Computed values

At the r²SCAN+rVV10 shifted to the HSE06 gap level, CeCs₂Cl₆ (P-3m1) shows an onset of direct absorption at 1 per μm of 3.40 eV, a computed onset above band gap of 0.19 eV, an onset of direct absorption at 10 per μm of 3.45 eV, a direct absorption at 589 nm of 0.00 per μm and an efficiency of an ideal solar cell 0.5 μm thick by direct absorption of 1.7 %.
According to r²SCAN, Ag₂Se (Fm-3m) has a nearest neighbours (Ag–Se) of 2.77 Å.